DFT results

- InGaZnO4 (amorphous, low density, 5.24 g/cm³), O atom (of those within 4 Å) whose 1s level changes most at an O vacancy holding one H (charge +1): r2SCAN ΔSCF (remark: not checked against measurements; a learned potential made the glass; without the cell's charged background, about 0.2 eV higher per unit of positive charge; some sites aren't minima in HSE06; some sites include a lasting rearrangement of the glass) mean O 1s binding energy of 24 sites minus that of all O atoms in the defect-free film 0.22 eV, O 1s core-level binding energy shift relative to the O average in the defect-free film (minimum over 24 sites) -0.87 eV, maximum ΔEB(O 1s) over 24 sites, referenced to the mean for O in the defect-free film 1.01 eV, site-averaged oxygen 1s core-electron binding energy shift (ΔCEBE) for the 5 sites bonded to 1 gallium and 2 zinc atoms, relative to the oxygen mean in the defect-free film 0.28 eV, O 1s ⟨ΔEb⟩ over the 6 sites with bonds to 1 In, 1 Ga and 1 Zn (zero at the mean O binding energy of the film without defects) 0.23 eV